intermetallic MgY₄In₃ (space group #139), (100) surface, slab thickness = 13.1 Å by HSE06 => calculated energy band gap 0.00 eV
niobium silicide Nb₂Si (space group #140), (101) surface, slab thickness = 9.8 Å by HSE12s => density of states N(E) averaged over approximately EF ± 0.2 eV 0.636 states/eV per atom
triclinic CuWO₄, substitutional niobium impurity at the tungsten site (Nb_W), 1/4 substitution by r2SCAN (remark: not the ground state) => highest spin moment of any atom 0.691 μB
neodymium rhodium silicide NdRhSi₃ (space group #107), (100) surface, slab thickness = 4.2 Å by PBEsol+SOC => work function Φ 4.27 eV
Hf₅S₈Se₂ (space group #12), ultrathin sheet, 2 monolayers by HSE06+D3(BJ) => CBM depth below vacuum 4.90 eV
Al2SiGeO6 (space group P31m) by r2SCAN => cell volume per atom 11.2 Å3/atom
Ca2VO4 (space group Pbam), (010) surface, 9.2 Å film by HSE06 => highest spin moment of any atom 0.849 μB
intermetallic CrCoIr₂ (space group #123) by PBEsol+DMFT => maximum long-time d-shell magnetic moment in the paramagnetic phase 1.159 μB, max. instantaneous d moment 2.351 μB, QP mass enhancement 1.873
L12 Pd₃Sn (space group #221), substitutional rhodium impurity at the tin site (Rh_Sn), 1/8 substitution by SCAN+rVV10 (remark: doubtful: the moment doesn't fit the electron count, so bands are partly filled on this k-mesh) => net spin magnetic moment per cell 0.508 μB, highest spin moment of any atom 0.257 μB
manganese iron zinc nitride MnFe₂ZnN (space group #123), neutral iron on the zinc site (Fe_Zn), 30-atom host supercell by HSE06 => density of states N(E) averaged over approximately EF ± 0.4 eV 0.220 states/eV per atom, spin polarization near EF -50.84 %, net spin magnetic moment per cell 54.65 μB, highest spin moment of any atom 3.480 μB
intermetallic YbSn₃, film with its surfaces parallel to the (111) planes, thickness of about 11 Å, with substitution of the outermost Sn by In by r2SCAN => density of states N(E) averaged over approximately EF ± 0.2 eV 0.549 states/eV per atom
In₄S₂Se₃Te, neutral tellurium on the sulfur site (Te_S) (site 1 of 2) in a sheet, 20-atom cell, μi = μi(pure element) by PET-MAD-S 1.6 (machine-learned potential) => formation enthalpy 0.78 eV
hafnium titanium indium nitride Hf₂TiInN (space group #123), neutral titanium on the indium site (Ti_In), 30-atom host supercell by r2SCAN => average outward movement of the atoms coordinating the defect site -0.046 angstrom, maximum change in position of a host atom 0.073 angstrom
Mn2Co3Pt4Ni3 (space group P2/m), Ga substituting for Pt (site 3 of 3), 1 in 16 by PBEsol => a 5.232 angstrom, b-axis lattice constant 2.650 angstrom, lattice constant c 11.02 angstrom, doped-site bond distance d_avg, averaged over the 12 nearest neighbours 2.594 angstrom, change in average atomic volume -0.515 %
CaSO (space group #44) by r2SCAN => cell volume per atom 18.2 Å3/atom
strontium silver copper antimonide SrAgCu₂Sb₂ (space group #164), (101̄0) surface, slab thickness = 3.8 Å by PET-MAD-S 1.6 (machine-learned potential) => surface energy σ 0.82 J/m²
barium nickel bismuth oxide Ba₂NiBiO₆ (space group #139) by PET-OMAD-S (machine-learned potential) => cell volume per atom 13.5 Å3/atom
barium palladium phosphide Ba₄PdP₂ (space group #122), substitutional cobalt impurity at the palladium site (Co_Pd), 1/4 substitution by PBEsol => highest spin moment of any atom 1.324 μB
strontium ruthenium nickel silicide Sr₂RuNiSi₂ (space group #115) by PBEsol => density of states N(E) averaged over approximately EF ± 0.4 eV 0.544 states/eV per atom, polycrystalline shear modulus in the Voigt-Reuss-Hill approximation 30.53 GPa, VRH Young's modulus 72.15 GPa, elastic stiffness constant C11 123.9 GPa, elastic stiffness constant C12 35.71 GPa, elastic stiffness constant C13 20.61 GPa
intermetallic FeCo₃Ni₄ (space group #160) by PET-OMat-S (machine-learned potential) => polycrystalline shear modulus in the Voigt-Reuss-Hill approximation 81.18 GPa, VRH Young's modulus 211.6 GPa, elastic stiffness constant C11 328.6 GPa, elastic stiffness constant C12 131.0 GPa, elastic stiffness constant C13 85.06 GPa, elastic stiffness constant C33 351.4 GPa
AlPSiS (space group #156), ultrathin sheet, 3 monolayers by rVV10 (remark: doubtful) => E_vac − E_VBM 6.24 eV
palladium zinc arsenide Pd₁₄ZnAs (space group #38), substitutional rhodium impurity at the palladium site (Rh_Pd) (site 1 of 7), 1/28 substitution by r2SCAN+SOC => density of states N(E) averaged over approximately EF ± 0.4 eV 1.078 states/eV per atom
sodium nickel vanadium fluoride Na₂NiVF₇ (space group #74), neutral vanadium monovacancy (v_V), 44-atom host supercell by r2SCAN+rVV10 (remark: not the ground state) => net spin magnetic moment per cell 11 μB, highest spin moment of any atom 1.669 μB
yttrium nickel germanide Y₂NiGe (space group #11), (010) surface, slab thickness = 4.1 Å by r2SCAN+rVV10 => CBM depth below vacuum 2.94 eV